4H-SiC in P63mc, O_C–C_Si pair, 4H polytype, charge +1, spin 1/2, on the hexagonal site of C and the quasi-cubic site of Si, about Cs symmetry, nucleus: Si with 4 C at 1.87 to 1.91 Å, 2.67 Å from the atom with the most spin, mean of 2 alike by HSE06 (remark: the isotropic part lacks core polarization) => ²⁹Si principal hyperfine coupling constant (smallest in magnitude) -66.3 MHz, ²⁹Si A-tensor principal component of second-largest magnitude -67.7 MHz, ²⁹Si A-tensor eigenvalue of greatest magnitude -80.4 MHz
HfZrO4 in Pc, Sr on Hf's site next to Sr on Hf's site, polar orthorhombic phase, Hf and Zr in alternate (001) planes, charge -1, spin 1/2, about C1 symmetry, nucleus: Zr with 7 O at 2.03 to 2.38 Å, 2.11 Å from the atom with the most spin by PBEsol on HSE06 geometries (remark: this charge is never the stable one; the isotropic part lacks core polarization) => axial hyperfine parameter b of ⁹¹Zr (defined by A∥ = a + 2b) 0.53 MHz
Pt in Fm-3m, Br trapped at a vacancy, Br next to 12 Pt by r2SCAN (remark: run without spin, though r2SCAN would give the crystal moments) => smallest ħω of the three localized Br modes in a rigid host lattice 13 meV, energy quantum of the second-highest of the three localised bromine vibrations with the host held fixed 13 meV, ħω_max of the three Br modes (fixed host) 17 meV
the reaction Mo(CH2CHCHCH2)3* → Mo(CH2CHCHCH2)2(CH2CHCHCH)* + H* on Mo(110) by harmonic transition-state theory on r2SCAN+rVV10//rev-vdW-DF2 (remark: the same calculation in rev-vdW-DF2 missed its lab check on barriers) => log10 of the forward rate coefficient in s⁻¹ at 200 °C 12.0, log10 of the forward rate coefficient in s⁻¹ at 300 °C 12.2, log10 of the forward rate coefficient in s⁻¹ at 400 °C 12.4, log₁₀(k_−1/s⁻¹), reverse step, per site with θ = 1 for each reacting adsorbate, T = 300 °C 1.7
interstitial Si near the interface of Si4O5N2 on Si(001), 0.3 Å into the amorphous Si4O5N2 from interface 1, bonded to 1 N + 3 Si at charge +2, bonded to 1 O + 2 Si at charge -2, Fermi level at the VBM of Si, against Si by HISS (remark: one site in one model; not checked against measurements) => defect formation energy in charge state 0 0.51 eV
amorphous indium-zinc oxide (1:3 In:Zn), O atom (bonded to 2 In and 2 Zn; 3.31 Å from the defect) at interstitial H (charge -1; as a hydroxyl; nearest metals In at 2.5 Å, Zn at 2.5 Å, Zn at 2.6 Å, Zn at 2.6 Å and Zn at 2.7 Å) by HSE06 on r2SCAN geometries (remark: such values missed their lab check; a learned potential made the glass; it may ionize in a larger cell; metals trap two of the electrons, and in HSE06 such forms are almost never as stable as charge +1; includes a lasting rearrangement of the glass) => nuclear quadrupole coupling constant C_Q of ¹⁷O 2.85 MHz
interstitial C atom beneath the ZrSi2(021) surface with Si termination, axes c < a < b, 1.6 C atoms/nm², most stable site 2.58 to 5.16 Å deep by BEEF-vdW on rescaled rev-vdW-DF2 geometries (remark: the same calculation in rev-vdW-DF2 missed its lab check on pure metals) => reaction energy for CH4(g) → C(absorbed) + 2 H2(g) (negative if exothermic) 3.67 eV, energy relative to adsorbed C 2.14 eV
W4 adsorbed on CH3-terminated α-cristobalite SiO2(101) (4.9 Si-CH3/nm²) by r2SCAN+rVV10 (remark: this method missed its lab check; reactions weren't searched for, so a lower one may exist) => energy of the surface-bond-breaking configuration relative to the lowest-energy intact configuration -1.50 eV
reaction [Sr(NO3)(H2O)8]⁺ ⇌ [Sr(NO3)(OH)(H2O)6] + H2O + H⁺ in aqueous solution, ligand, in any protonation state: nitrate by ωB97M-V/C-PCM//B3LYP-D4 with no outer waters and a literature proton hydration energy (remark: the same calculation in ωB97M-V/SMD missed its lab check) => pK_a at 25 °C 16.3
amorphous Al2O3 bearing 7.2 OH groups per square nanometer, surface Al atom (bonded to 5 O, and to N of the adsorbate; 1.9 Å below the adsorbate-free surface's top heavy atom) beside intact adsorbed (3-aminopropyl)triethoxysilane, coverage 0.45 per nm² by r2SCAN on r2SCAN+rVV10 geometries (remark: one small patch, and a learned potential made the glass; the surface is metastable, as it has a lower form) => ground-state QTAIM charge of Al 2.51 e, final-state partial charge on Al from Bader analysis, including the charge of the core hole 2.93 e
otherwise clean GaN(10-10), reaction H* + H* → H2(g) (recombinative desorption) at two top atoms that face each other across a trough (Ga-H and N-H), 1.32 nm² cell by RPBE//r2SCAN+rVV10 (remark: not checked against measurements) => reaction energy with products at infinite separation 1.12 eV, energy of reaction to the adsorbed products (desorption not included) 1.16 eV, desorption energy of the volatile product -0.04 eV
initially bare tetragonal SrTiO3(001), TiO2-ended, after adsorbing 7.4 HCl per nm², reaction HCl(g) → HCl(surface, split or whole), 1.21 nm² cell by RPBE//r2SCAN+rVV10 (remark: not checked against measurements; a rebuilt layer, which a real surface needn't reach) => average ΔE of reaction over the coverage range from zero to the present coverage -0.96 eV, coverage-averaged reaction energy, 5.0 nm⁻² → this coverage -0.86 eV
monoclinic ZrO2 in P21/c, Sc_Zr–C_O pair, charge 0, spin 1/2, on the O site with 3 Zr at a mean 2.09 Å, about C1 symmetry, nucleus: C with 1 O at 1.41 Å, 3 Zr at 2.22 to 2.81 Å and 1 Sc at 2.30 Å, part of the defect and with the most spin by DD-PBE0 on HSE06 geometries (remark: this charge is never the stable one) => ¹³C Fermi contact term a 69.2 MHz, dipolar ¹³C hyperfine coupling constant T (A∥ = a_iso + 2T) 58.1 MHz, local spin population from Voronoi analysis 0.629 electrons
Si(110) slab with H atoms on the remaining surface sites, loss peak (mostly the umbrella of CH3 bonded to Si) in the infrared difference spectrum (after less before, reacting groups only, field normal to the surface, 20 cm-1 line width) of the step SiH2CH3* → SiH* + CH4(g) (at two bonded surface atoms (Si-SiH2CH3 and Si-H)), 1.3 nm² cell by r2SCAN+rVV10 (remark: not checked against measurements; the product may have lower forms) => per-cell reduction in infrared intensity I_IR, from peak height as a single-line equivalent 3.6 km/mol
O vacancy near the interface of SiO2 on the polar faces of Al0.25Ga0.75N, 1.1 Å into the amorphous SiO2 from interface 2, the N face, (000-1), of Al0.25Ga0.75N against SiO2, total charge 0, reaction: Si-Si + H2 → Si-H + H-Si by r2SCAN (remark: one path at one site in one model; only H's modes are counted; not checked against measurements) => zero-point energy of the transition state minus that of the reactant state, with hydrogen 0.047 eV, change in forward barrier height due to zero-point energy, deuterated 0.033 eV, zero-point contribution to the barrier of the back reaction with hydrogen -0.116 eV, ΔZPE of the reverse barrier with deuterium -0.082 eV, zero-point energy of the products minus that of the reactants, with hydrogen 0.162 eV, zero-point energy correction to the reaction energy, with deuterium 0.115 eV
bare MgO(100), etch step CF3I(g) → CF3 (on 2 Mg and 1 O) + I (on 2 Mg), with the surface's Mg-O parted (CF3I breaking its C-I bond), 1.41 nm² cell by transition-state theory on rev-vdW-DF2//r2SCAN+rVV10 (remark: not checked against measurements; a lower path may exist) => log10 of the reaction rate per free site in s⁻¹ from the gas phase at 1 Torr and 25 °C -27.8, log10 of the reaction rate per free site in s⁻¹ from the gas phase at 1 Torr and 250 °C -15.3, log10 of the reaction rate per free site in s⁻¹ from the gas phase at 1 Torr and 600 °C -8.4, decadic logarithm of the barrier-crossing rate constant in s⁻¹ from the adsorbed state at 25 °C -21.1, decadic logarithm of the barrier-crossing rate constant in s⁻¹ from the adsorbed state at 250 °C -6.6, decadic logarithm of the barrier-crossing rate constant in s⁻¹ from the adsorbed state at 600 °C 1.1
amorphous In-Zn oxide (In:Zn = 1:2), In atom (neighbours O at 2.04, 2.09, 2.09, 2.21 and 2.26 Å; nearest metal Zn at 2.94 Å; 2.78 Å from the defect) at interstitial H (charge +1; as a hydroxyl; nearest metals Zn at 2.3 Å, Zn at 2.4 Å, Zn at 2.5 Å, In at 2.6 Å and Zn at 2.7 Å) by LAK on r2SCAN geometries (remark: such values missed their lab check, which had only other elements; a learned potential made the glass; includes a lasting rearrangement of the glass; the sign means little, as η is near 1) => ¹¹⁵In quadrupole coupling C_Q (eQV_zz/h) 231 MHz, η_Q 0.99
CoH(PF3)4 adsorbed on Co/Si-terminated CoSi2(110) by optB88-vdW//rev-vdW-DF2 (remark: the same calculation in rev-vdW-DF2 missed its lab check on binding energies) => adsorption Gibbs free energy ΔG_ads(T, p) at T = 200 °C and p = 10 Pa, harmonic approximation 0.63 eV, adsorption Gibbs free energy ΔG_ads(T, p) at T = 300 °C and p = 10 Pa, harmonic approximation 0.90 eV, adsorption Gibbs free energy ΔG_ads(T, p) at T = 400 °C and p = 10 Pa, harmonic approximation 1.18 eV
NbN in Fm-3m, in biaxial tension in (100), equal strains in the plane, free along its normal by RPBE (remark: in r2SCAN the structure is unstable, or nearly so, even before it's strained) => mean in-plane true stress σ_∥ (biaxial ε = 12%) 33.9 GPa, mean in-plane true stress σ_∥ (biaxial ε = 14%) 34.2 GPa, mean in-plane true stress σ_∥ (biaxial ε = 16%) 33.4 GPa
reaction of 5 TiCl4 with 16 SiH2Cl2, both gaseous, to give solid Ti5Si3 plus 13 SiCl4 and 16 H2 in the gas phase by RPBE//rev-vdW-DF2 (remark: this method missed its lab check, putting depositions too far uphill) => reaction energy without zero-point or thermal corrections 4.33 eV, free energy change of the reaction at 200 °C, 1 bar of each gas 1.89 eV, free energy change of the reaction at 300 °C, 1 bar of each gas 1.51 eV, free energy change of the reaction at 400 °C, 1 bar of each gas 1.09 eV
an extra Fe atom in hydrogenated amorphous silicon carbonitride (SiCN:H) with 39% H, mean over cells' lowest sites by r2SCAN (remark: not checked against measurements; the glass is a bond-switching model) => charge-state transition level (+1/+2) referenced to the VBM 0.79 eV, charge-state transition level (0/+1) referenced to the VBM 1.26 eV, charge-state transition level (−1/0) referenced to the VBM 2.57 eV
a-Ga2O3, O atom (bonded to 3 Ga; 3.66 Å from the defect) at an O vacancy holding one H (charge +1; as H on metal; the missing O was bonded to 3 Ga; nearest metals Ga at 1.9 Å, Ga at 2.2 Å, Ga at 2.2 Å, Ga at 3.2 Å and Ga at 3.4 Å) by r2SCAN (remark: not checked against measurements; a learned potential made the glass; without the cell's charged background, about 0.2 eV higher per unit of positive charge; with the core hole its sign may differ) => O 1s BE shift (initial state only) vs. mean O BE of the defect-free film 0.57 eV, O 1s binding energy shift in the initial-state approximation, relative to the same atom without the defect 0.12 eV
(110) face of bare tantalum, ordered monolayer of the alkyne C12H5F17 (R-C≡CH → RCC* + ½ H2, R = 1H,1H,2H,2H-perfluorodecyl), 2.61 molecules per nm², 1 per cell by rev-vdW-DF2 (remark: this kind of calculation missed its lab check) => d_SAM (top uncoated-surface atom to top adsorbate atom, excl. H) 11.6 Å
LaAlO3 (amorphous), reaction La-O + CH3OH → La-OCH3 + H-O of one molecule with one La-O bond, at one 2.45 Å bond picked for a low transition state, with the attacked La bonded to 7 O, and the leaving O to 1 Al and 2 La at angles of 96° and 122° to the bond by r2SCAN+rVV10 (remark: this method missed its lab check on reaction energies; a learned potential made the glass; other bonds change too; the search is unsure in glasses with a metal; the molecule falls apart with no barrier; the attacked bond doesn't fully break; includes a lasting rearrangement of the glass) => Gibbs free energy of reaction at 25 °C with each gas at 1 bar 0.44 eV, Gibbs free energy of reaction at 400 °C with each gas at 1 bar 1.19 eV, Gibbs free energy of reaction at 900 °C with each gas at 1 bar 2.16 eV